Relaxed structures from a DFT study of these cases:
- an O vacancy with added 2 F near the interface of amorphous ZrO2 on amorphous Al2O3
- an O vacancy near the interface of amorphous ZrO2 on amorphous Al2O3

They can include metastable forms and reference structures, such as a clean host or a free molecule. Learned potentials proposed many of the starting structures, and made any amorphous part.

A periodic cell (Al52F2O157Zr40, charge +1, net moment 1 μB), relaxed in r2SCAN:
251
Lattice="11 0 0 0 11 0 0 0 23.5601" pbc="T T T"
Al 3.311 7.078 0.008
O 0.728 4.439 0.096
Zr 0.07 6.483 0.135
Zr 1.141 9.4 0.316
Zr 4.619 2.243 0.419
O 2.352 0.085 0.544
O 9.631 3.044 0.484
O 3.757 5.341 0.481
O 7.136 7.166 0.523
Zr 8.126 1.781 0.792
Zr 4.477 9.94 0.938
O 10.142 8.2 1.076
Zr 8.095 8.81 1.059
O 1.75 7.521 1.175
O 4.421 7.723 1.325
O 8.579 10.909 1.428
O 0.853 1.836 1.632
O 7.506 4.879 1.57
O 6.313 9.73 1.659
Zr 5.404 5.704 1.783
O 4.332 1.072 1.998
O 5.029 3.632 1.984
Zr 10.991 3.706 2.126
O 10.316 5.755 2.086
O 0.847 9.738 2.349
O 7.007 1.643 2.613
Zr 2.076 0.491 2.743
O 3.433 9.827 2.679
O 1.683 4.155 2.942
Zr 3.116 7.864 3.119
Zr 10.786 7.895 3.054
O 8.461 8.907 3.127
O 4.026 6.072 3.282
O 6.68 6.622 3.307
Zr 7.373 10.742 3.259
Zr 8.282 5.24 3.411
Zr 5.141 2.35 3.605
O 9.474 3.471 3.572
O 1.481 6.896 3.63
O 3.315 1.389 4.209
O 6.909 3.874 4.25
O 9.425 6.866 4.309
O 8.869 0.469 4.439
O 0.895 0.763 4.421
Zr 2.556 5.025 4.465
O 6.116 9.603 4.457
O 4.279 3.816 4.653
Zr 7.428 7.879 4.816
O 0.092 8.885 4.839
Zr 8.316 2.395 5.064
O 6.347 1.469 5.222
O 3.422 8.385 5.217
Zr 10.467 10.722 5.526
O 1.645 3.523 5.618
O 7.501 5.95 5.686
Zr 5.718 4.747 5.924
O 1.32 6.099 5.938
O 8.831 9.043 5.872
Zr 2.186 1.535 5.952
O 4.107 5.967 6.041
Zr 4.852 9.55 6.138
O 10.019 1.91 6.236
Zr 10.445 7.338 6.23
O 10.048 5.302 6.414
O 4.046 0.561 6.472
O 6.439 8.322 6.604
O 7.674 3.352 6.775
O 1.276 10.935 6.787
Zr 2.797 7.196 6.959
O 4.854 3.33 7.205
Zr 0.73 4.363 7.235
Zr 5.846 1.52 7.418
O 0.933 8.192 7.405
O 7.833 0.747 7.622
Zr 8.368 5.176 7.624
Zr 7.875 9.59 7.64
O 9.94 10.456 7.583
O 9.107 7.368 7.849
O 5.85 10.376 7.84
O 1.517 2.467 7.906
O 6.304 5.366 7.901
O 3.744 8.788 7.892
O 2.384 5.416 8.083
Zr 9.571 1.649 8.236
O 9.98 3.731 8.409
Zr 0.736 9.921 8.518
O 4.031 1.043 8.688
F 0.218 5.96 8.954
Zr 5.096 4.263 9.104
O 6.21 2.479 9.235
O 0.027 0.789 9.526
Zr 4.346 10.049 9.512
O 8.441 9.338 9.551
Zr 2.231 1.829 9.73
O 8.484 5.538 9.651
O 2.255 10.523 9.746
O 3.252 3.605 9.796
O 4.275 6.009 9.875
Zr 9.521 7.391 9.99
Zr 2.159 5.456 10.056
O 0.137 8.714 10.101
O 8.967 2.197 10.163
O 5.766 8.508 10.204
O 5.936 10.993 10.493
O 0.884 3.89 10.614
Zr 9.627 4.127 10.657
O 2.339 7.355 10.673
O 5.637 3.986 11.15
Zr 5.766 1.885 11.156
Zr 7.324 9.667 11.217
O 3.819 1.497 11.328
O 10.471 6.101 11.312
Zr 4.531 7.383 11.277
O 3.686 9.291 11.427
Zr 10.196 0.956 11.492
O 8.421 7.883 11.623
O 1.367 1.535 11.687
Zr 1.583 9.01 11.677
O 8.195 0.412 11.971
O 8.265 4.462 12.227
O 10.29 2.823 12.275
Al 1.002 3.308 12.328
Al 6.544 4.822 12.339
O 6.175 6.56 12.296
O 10.96 10.182 12.306
F 3.22 5.814 12.43
Al 2.814 1.256 12.83
O 6.496 2.136 13.024
Al 10.788 6.312 13.017
Al 7.571 7.377 13.158
O 1.149 7.507 13.177
O 6.934 9.13 13.18
O 0.755 4.835 13.303
O 2.136 10.503 13.38
O 2.311 2.925 13.515
Al 8.116 1.361 13.588
O 4.288 0.655 13.786
O 9.84 0.798 13.848
O 9.093 6.372 13.785
Al 2.685 6.633 13.936
O 3.637 8.187 14.024
O 6.617 4.639 14.104
Al 0.337 10.725 14.075
Al 8.405 4.573 14.182
Al 3.619 10.042 14.397
Al 5.631 1.533 14.463
O 8.668 2.846 14.499
O 4.366 5.879 14.696
O 7.043 0.465 14.775
Al 1.555 4.075 14.864
O 6.781 7.345 14.928
Al 6.868 9.69 14.868
O 0.878 1.227 15.076
Al 10.248 2.149 15.111
Al 4.94 7.538 15.186
Al 5.383 4.622 15.341
O 1.95 5.826 15.339
O 5.18 9.496 15.433
O 10.839 9.659 15.392
O 10.86 3.833 15.525
O 5.205 2.827 15.592
O 8.258 9.166 15.823
O 3.071 10.781 15.923
O 8.441 5.213 15.995
Al 8.236 7.285 16.078
Al 2.216 1.327 16.216
O 2.423 3.185 16.176
O 10.015 7.069 16.386
O 9.65 1.213 16.499
Al 9.337 10.413 16.546
Al 10.256 5.179 16.635
Al 0.074 8.455 16.672
O 4.335 7.383 16.85
O 5.855 4.892 17.081
Al 2.25 6.232 17.061
Al 4.361 10.276 17.153
Al 5.504 2.397 17.345
O 1.636 7.91 17.335
O 5.286 0.726 17.4
O 7.246 2.836 17.543
Al 7.646 4.646 17.517
O 0.714 5.484 17.582
Al 8.515 1.645 17.747
O 7.382 7.146 17.673
O 10.359 9.675 17.812
O 8.034 10.961 17.807
O 2.491 1.522 17.926
Al 2.535 3.363 17.973
Al 5.639 7.615 17.996
O 9.574 4.341 18.114
O 3.199 5.165 18.12
O 5.569 9.341 18.189
O 2.992 10.048 18.366
O 4.406 3.144 18.602
Al 4.918 4.968 18.654
Al 2.144 8.644 18.866
Al 6.923 10.203 18.9
O 1.157 3.505 19.135
Al 0.141 5.009 19.236
O 9.125 2.033 19.325
O 7.609 5.093 19.261
Al 2.693 0.473 19.424
O 5.339 6.576 19.364
Al 10.695 10.345 19.416
Al 8.016 6.93 19.457
O 0.864 0.591 19.72
O 9.742 6.821 19.666
O 7.674 8.811 19.711
Al 8.806 3.81 19.774
O 0.694 8.959 19.841
O 3.069 7.878 20.125
O 1.129 6.208 20.157
O 6.703 0.396 20.265
Al 0.996 2.255 20.372
O 2.749 1.952 20.465
O 5.355 4.411 20.455
Al 3.979 3.17 20.551
Al 0.02 7.521 20.594
O 9.449 10.757 20.567
Al 8.26 1.251 20.713
O 10.253 4.209 20.729
O 3.772 10.595 20.724
Al 2.707 6.262 20.956
O 7.843 3.018 21.072
Al 5.733 6.054 21.176
O 7.283 6.921 21.194
O 2.981 4.478 21.298
Al 3.983 8.842 21.335
Al 5.278 0.27 21.429
Al 7.255 8.659 21.417
O 5.069 2.193 21.57
O 5.67 9.335 21.725
Al 6.367 3.438 21.832
O 4.328 6.916 21.908
O 0.426 2.345 22.069
O 0.08 8.033 22.303
Al 9.521 10.592 22.314
O 8.442 0.963 22.489
Al 10.351 3.799 22.517
O 6.367 5.04 22.617
O 1.956 6.289 22.61
O 8.421 9.241 22.607
O 9.432 5.455 22.92
O 3.119 8.891 22.977
Al 2.482 4.488 23.064
O 0.057 10.914 23.066
O 5.113 0.356 23.212
O 2.742 2.716 23.398
Al 1.267 1.465 23.458
O 6.573 2.675 23.493
Al 7.777 5.634 23.504

A periodic cell (Al52F2O157Zr40), relaxed in r2SCAN:
251
Lattice="11 0 0 0 11 0 0 0 23.5601" pbc="T T T"
O 0.697 4.484 0.132
Al 3.294 7.113 0.071
Zr 0.03 6.535 0.177
Zr 4.614 2.224 0.411
Zr 1.116 9.435 0.37
O 9.594 3.087 0.514
O 3.745 5.373 0.513
O 7.11 7.237 0.507
O 2.304 0.125 0.573
Zr 8.123 1.766 0.82
Zr 4.507 9.957 1.042
O 10.121 8.268 1.066
Zr 8.052 8.896 1.082
O 1.704 7.532 1.283
O 4.404 7.752 1.384
O 8.636 10.926 1.449
O 7.455 4.954 1.589
O 0.823 1.904 1.662
Zr 5.361 5.737 1.829
O 6.337 9.807 1.751
O 4.355 1.024 1.975
O 5.01 3.614 1.984
O 10.233 5.856 2.124
Zr 10.983 3.771 2.15
O 0.77 9.776 2.398
O 6.974 1.578 2.573
O 3.35 9.824 2.712
Zr 2.061 0.541 2.752
O 1.636 4.311 2.964
Zr 10.673 8.015 3.073
O 8.518 8.922 3.126
Zr 3.007 7.874 3.207
O 3.91 6.074 3.254
O 6.64 6.698 3.335
Zr 8.276 5.329 3.41
Zr 7.495 10.786 3.477
Zr 5.183 2.301 3.563
O 9.492 3.598 3.592
O 1.314 7.043 3.902
O 3.279 1.514 4.084
O 6.932 3.901 4.209
O 9.115 0.781 4.261
O 9.387 6.946 4.398
O 6.045 9.579 4.41
O 0.968 0.708 4.466
O 4.346 3.786 4.642
Zr 2.643 4.927 4.553
Zr 7.426 7.934 4.855
O 10.891 8.932 4.984
O 6.523 1.417 5.116
Zr 8.363 2.532 5.079
O 3.426 8.415 5.233
O 1.694 3.347 5.543
Zr 10.435 10.8 5.535
O 8.449 9.698 5.612
O 7.478 5.979 5.661
Zr 5.752 4.733 5.903
O 4.173 5.992 5.882
Zr 2.334 1.426 5.955
O 1.453 5.82 6.15
Zr 10.757 7.112 6.13
Zr 4.843 9.603 6.11
O 4.176 0.528 6.274
O 10.011 5.129 6.255
O 10.114 2.123 6.355
O 6.497 8.356 6.638
O 7.603 3.454 6.747
O 1.311 10.895 6.799
Zr 2.96 7.164 7.036
Zr 0.543 4.025 7.08
O 4.806 3.347 7.175
O 1.086 8.113 7.379
Zr 5.766 1.548 7.462
O 7.811 0.862 7.636
Zr 8.363 5.257 7.565
O 9.318 7.341 7.628
Zr 7.82 9.735 7.566
O 9.926 10.467 7.572
O 1.569 2.418 7.932
O 6.306 5.433 7.89
O 3.816 8.802 7.922
O 5.848 10.426 7.861
Zr 9.541 1.647 8.324
O 3.129 5.594 8.261
O 9.889 3.738 8.457
Zr 0.738 9.875 8.469
F 0.635 5.599 8.665
O 4.01 1.024 8.86
Zr 5.05 4.388 9.09
O 6.156 2.558 9.192
O 10.997 0.74 9.545
O 8.379 9.294 9.491
Zr 4.343 10.073 9.548
O 8.536 5.638 9.59
Zr 2.309 1.788 9.769
O 2.2 10.441 9.785
O 3.285 3.581 9.888
Zr 9.46 7.468 9.972
O 0.126 8.676 10.047
Zr 2.281 5.462 10.078
O 8.96 2.208 10.205
O 4.419 5.97 10.262
O 5.747 8.548 10.318
O 5.974 0.041 10.51
O 0.889 3.957 10.659
Zr 9.652 4.167 10.656
O 2.382 7.38 10.718
Zr 5.667 1.943 11.105
O 5.734 4.006 11.12
O 10.495 6.164 11.23
Zr 7.329 9.701 11.22
Zr 10.218 0.969 11.506
O 3.777 1.513 11.464
Zr 4.538 7.472 11.474
O 3.671 9.391 11.499
Zr 1.592 9.062 11.632
O 1.347 1.546 11.723
O 8.459 7.939 11.651
O 8.248 0.384 11.989
O 8.301 4.526 12.22
O 10.277 2.851 12.274
Al 0.983 3.348 12.342
Al 6.573 4.867 12.326
O 10.951 10.175 12.309
O 6.224 6.599 12.365
F 3.135 5.789 12.507
Al 2.761 1.281 12.916
O 6.475 2.097 12.975
Al 10.78 6.354 12.967
Al 7.602 7.422 13.189
O 1.129 7.54 13.19
O 6.923 9.155 13.196
O 0.691 4.866 13.333
O 2.107 10.509 13.423
Al 8.109 1.369 13.568
O 2.259 2.962 13.557
O 9.104 6.41 13.784
O 4.227 0.695 13.895
O 9.842 0.812 13.866
Al 2.624 6.662 13.956
O 3.652 8.183 13.999
O 6.627 4.635 14.093
Al 0.32 10.719 14.085
Al 8.418 4.596 14.177
Al 5.626 1.56 14.449
Al 3.593 10.054 14.426
O 8.661 2.861 14.483
O 4.365 5.893 14.724
O 7.036 0.492 14.781
Al 1.526 4.093 14.89
Al 6.848 9.721 14.88
O 6.78 7.363 14.959
O 0.868 1.228 15.101
Al 10.235 2.158 15.119
Al 4.936 7.544 15.202
Al 5.397 4.641 15.337
O 1.932 5.842 15.371
O 5.16 9.507 15.442
O 10.811 9.668 15.413
O 5.213 2.854 15.589
O 10.841 3.84 15.56
O 8.235 9.192 15.843
O 8.43 5.229 16.003
O 3.014 10.738 15.971
Al 8.218 7.314 16.109
Al 2.2 1.321 16.245
O 2.401 3.19 16.203
O 9.992 7.092 16.424
O 9.628 1.232 16.512
Al 9.322 10.434 16.557
Al 10.236 5.194 16.656
Al 0.058 8.474 16.698
O 4.319 7.416 16.868
O 5.844 4.912 17.093
Al 2.226 6.245 17.09
Al 4.335 10.281 17.177
Al 5.481 2.414 17.343
O 5.243 0.746 17.385
O 1.619 7.927 17.366
Al 7.63 4.658 17.526
O 7.226 2.849 17.556
O 0.688 5.507 17.614
O 7.365 7.167 17.699
Al 8.496 1.661 17.762
O 10.344 9.705 17.83
O 8.015 10.979 17.825
O 2.464 1.528 17.956
Al 2.515 3.37 17.996
Al 5.62 7.634 18.017
O 9.549 4.355 18.131
O 3.179 5.178 18.14
O 5.561 9.363 18.21
O 2.982 10.06 18.413
O 4.39 3.157 18.611
Al 4.9 4.981 18.667
Al 2.127 8.659 18.9
Al 6.922 10.207 18.927
O 1.133 3.526 19.16
O 9.11 2.047 19.34
Al 0.115 5.034 19.269
O 7.585 5.106 19.272
O 5.312 6.593 19.38
Al 10.678 10.366 19.437
Al 2.672 0.49 19.462
Al 8.002 6.938 19.475
O 9.732 6.821 19.686
O 7.677 8.82 19.732
O 0.844 0.611 19.76
Al 8.781 3.823 19.789
O 0.666 8.973 19.858
O 1.109 6.22 20.202
O 3.037 7.9 20.172
O 6.682 0.411 20.278
Al 0.972 2.282 20.404
O 2.727 1.982 20.488
O 5.323 4.429 20.473
Al 3.954 3.199 20.587
Al 0 7.537 20.622
O 9.429 10.775 20.581
Al 8.239 1.266 20.729
O 10.218 4.228 20.755
O 3.732 10.616 20.769
Al 2.683 6.289 21.014
O 7.807 3.027 21.07
Al 5.705 6.072 21.196
O 7.264 6.928 21.204
O 2.956 4.505 21.348
Al 5.259 0.267 21.444
Al 7.24 8.665 21.437
Al 3.95 8.861 21.389
O 5.043 2.209 21.599
O 5.652 9.34 21.702
Al 6.351 3.451 21.862
O 4.308 6.938 21.944
O 0.406 2.385 22.101
O 0.063 8.059 22.323
Al 9.508 10.61 22.331
O 8.433 0.984 22.499
Al 10.318 3.837 22.554
O 6.351 5.058 22.627
O 8.397 9.272 22.615
O 1.936 6.332 22.67
O 9.404 5.496 22.948
O 3.093 8.907 23.036
Al 2.462 4.519 23.116
O 0.046 10.937 23.075
O 5.095 0.328 23.218
O 2.725 2.746 23.437
Al 1.238 1.504 23.491
O 6.564 2.678 23.506
Al 7.741 5.693 23.52

A periodic cell (Al52F2O157Zr40), relaxed in r2SCAN:
251
Lattice="11 0 0 0 11 0 0 0 23.5601" pbc="T T T"
O 0.703 4.49 0.133
Al 3.289 7.127 0.063
Zr 0.036 6.541 0.17
Zr 4.621 2.235 0.415
Zr 1.12 9.446 0.366
O 9.598 3.083 0.512
O 3.741 5.391 0.526
O 7.086 7.222 0.526
O 2.315 0.13 0.578
Zr 8.123 1.762 0.822
Zr 4.487 9.976 1.041
O 10.115 8.265 1.066
Zr 8.045 8.889 1.075
O 1.726 7.553 1.223
O 4.394 7.766 1.393
O 8.613 10.908 1.411
O 7.449 4.949 1.601
O 0.825 1.908 1.656
O 6.32 9.806 1.748
Zr 5.369 5.757 1.837
O 4.347 1.045 1.984
O 5.005 3.633 1.99
Zr 10.975 3.776 2.144
O 10.23 5.838 2.118
O 0.776 9.786 2.387
O 6.965 1.582 2.574
O 3.36 9.853 2.743
Zr 2.058 0.564 2.765
O 1.638 4.268 2.989
Zr 10.663 8.026 3.077
O 8.482 8.908 3.122
Zr 3.015 7.895 3.195
O 3.947 6.102 3.311
Zr 8.272 5.311 3.427
O 6.638 6.678 3.359
Zr 7.437 10.757 3.459
Zr 5.174 2.333 3.571
O 9.486 3.578 3.584
O 1.324 7.049 3.753
O 3.262 1.572 4.096
O 9.101 0.715 4.155
O 6.917 3.873 4.215
O 9.383 6.937 4.402
O 6.009 9.527 4.415
O 0.967 0.744 4.479
Zr 2.631 4.961 4.532
O 4.351 3.82 4.669
Zr 7.419 7.915 4.869
Zr 8.357 2.455 5.021
O 10.9 8.936 4.965
O 6.525 1.36 5.117
O 3.38 8.348 5.281
Zr 10.405 10.834 5.529
O 8.435 9.683 5.625
O 1.723 3.453 5.659
O 7.517 5.927 5.669
Zr 5.784 4.704 5.939
Zr 2.325 1.469 5.976
O 1.451 6.007 6.003
O 4.196 5.951 6.08
Zr 4.821 9.567 6.119
Zr 10.697 7.196 6.169
O 4.163 0.5 6.268
O 9.973 1.885 6.278
O 10.137 5.187 6.359
O 6.476 8.315 6.639
O 7.668 3.395 6.738
O 1.317 10.927 6.816
Zr 2.922 7.152 7.067
O 4.837 3.286 7.207
Zr 0.8 4.268 7.284
O 1.063 8.143 7.415
Zr 5.792 1.471 7.475
Zr 8.43 5.185 7.556
O 9.221 7.414 7.625
Zr 7.84 9.662 7.592
O 9.937 10.421 7.572
O 7.798 0.788 7.75
O 1.575 2.421 7.946
O 6.35 5.337 7.917
O 3.782 8.784 7.941
O 5.833 10.369 7.863
O 2.457 5.338 8.134
Zr 9.565 1.634 8.294
O 10.003 3.708 8.42
Zr 0.748 9.896 8.48
O 4.026 1.013 8.849
F 0.261 5.948 8.91
Zr 5.093 4.271 9.093
O 6.197 2.491 9.234
O 0.003 0.742 9.545
O 8.44 9.286 9.516
Zr 4.348 10.07 9.543
O 8.548 5.589 9.576
Zr 2.33 1.785 9.764
O 2.222 10.448 9.823
O 3.269 3.6 9.888
O 4.295 6.03 9.866
Zr 9.527 7.421 9.947
Zr 2.174 5.457 10.096
O 0.14 8.699 10.08
O 8.975 2.223 10.194
O 5.791 8.515 10.229
O 5.959 10.996 10.548
O 0.864 3.938 10.642
Zr 9.645 4.156 10.654
O 2.361 7.373 10.663
Zr 5.725 1.899 11.15
O 5.665 4.012 11.137
Zr 7.365 9.669 11.206
O 10.476 6.137 11.294
Zr 4.555 7.398 11.282
Zr 10.223 0.97 11.502
O 3.817 1.517 11.456
O 3.717 9.292 11.48
O 8.447 7.88 11.614
Zr 1.604 9.049 11.635
O 1.371 1.556 11.713
O 8.24 0.399 11.977
O 8.28 4.498 12.219
O 10.289 2.845 12.291
Al 0.997 3.33 12.342
Al 6.557 4.839 12.336
O 6.189 6.574 12.31
O 10.97 10.185 12.312
F 3.22 5.832 12.439
Al 2.792 1.28 12.907
O 6.495 2.121 13.013
Al 10.792 6.344 13.002
Al 7.591 7.391 13.156
O 1.155 7.525 13.174
O 6.97 9.138 13.183
O 0.747 4.865 13.317
O 2.134 10.515 13.405
Al 8.124 1.362 13.578
O 2.288 2.956 13.552
O 9.103 6.39 13.793
O 4.258 0.683 13.883
O 9.85 0.805 13.867
Al 2.665 6.658 13.941
O 6.628 4.646 14.102
O 3.621 8.2 14.071
Al 0.339 10.722 14.082
Al 8.417 4.587 14.179
Al 3.605 10.049 14.431
Al 5.642 1.546 14.475
O 8.669 2.856 14.494
O 4.37 5.892 14.707
O 7.054 0.473 14.778
Al 1.55 4.095 14.884
O 6.781 7.36 14.939
Al 6.87 9.697 14.869
O 0.883 1.232 15.093
Al 10.249 2.158 15.115
Al 4.935 7.55 15.203
Al 5.395 4.641 15.343
O 1.951 5.844 15.358
O 5.184 9.509 15.447
O 10.832 9.668 15.408
O 10.855 3.846 15.541
O 5.221 2.852 15.597
O 8.254 9.18 15.842
O 8.439 5.225 16.003
O 3.035 10.755 15.967
Al 8.23 7.302 16.09
Al 2.212 1.327 16.243
O 2.414 3.193 16.201
O 10.008 7.087 16.41
O 9.648 1.232 16.512
Al 10.251 5.193 16.649
Al 9.334 10.432 16.554
Al 0.07 8.472 16.694
O 4.331 7.401 16.87
O 5.851 4.908 17.093
Al 2.245 6.248 17.079
Al 4.352 10.287 17.174
O 5.264 0.75 17.384
Al 5.496 2.419 17.352
O 1.631 7.927 17.362
Al 7.641 4.661 17.526
O 7.241 2.851 17.558
O 0.706 5.503 17.602
O 7.376 7.159 17.686
Al 8.514 1.663 17.76
O 10.356 9.703 17.827
O 8.028 10.981 17.818
O 2.475 1.534 17.954
Al 2.525 3.375 17.996
Al 5.634 7.633 18.014
O 9.565 4.357 18.127
O 3.191 5.179 18.137
O 5.57 9.362 18.206
O 2.993 10.065 18.406
O 4.4 3.158 18.615
Al 4.909 4.984 18.669
Al 2.139 8.662 18.894
Al 6.93 10.213 18.918
O 1.143 3.529 19.159
O 9.126 2.048 19.338
Al 0.127 5.038 19.26
O 7.599 5.107 19.269
O 5.326 6.594 19.379
Al 10.687 10.367 19.436
Al 2.682 0.493 19.459
Al 8.014 6.938 19.468
O 9.744 6.824 19.674
O 7.687 8.821 19.717
O 0.853 0.614 19.756
Al 8.795 3.826 19.787
O 0.68 8.976 19.855
O 1.125 6.226 20.186
O 3.053 7.904 20.165
O 6.692 0.415 20.27
Al 0.982 2.285 20.402
O 2.736 1.984 20.488
O 5.337 4.432 20.471
Al 3.966 3.199 20.585
Al 0.011 7.539 20.613
O 9.438 10.774 20.582
Al 8.251 1.268 20.724
O 10.23 4.236 20.754
O 3.746 10.623 20.761
Al 2.696 6.292 21.003
O 7.819 3.03 21.067
Al 5.716 6.075 21.197
O 7.274 6.933 21.197
O 2.972 4.508 21.343
Al 5.271 0.272 21.443
Al 7.25 8.67 21.422
Al 3.965 8.867 21.381
O 5.056 2.211 21.596
O 5.666 9.35 21.693
Al 6.363 3.453 21.859
O 4.319 6.943 21.942
O 0.415 2.392 22.099
O 0.061 8.059 22.315
Al 9.507 10.61 22.335
O 8.432 0.986 22.494
Al 10.322 3.841 22.552
O 6.361 5.059 22.624
O 8.402 9.262 22.608
O 1.942 6.329 22.651
O 9.403 5.496 22.95
O 3.112 8.925 23.025
Al 2.47 4.529 23.111
O 0.049 10.946 23.069
O 5.099 0.337 23.221
O 2.734 2.755 23.435
Al 1.246 1.509 23.488
O 6.57 2.685 23.509
Al 7.742 5.686 23.533
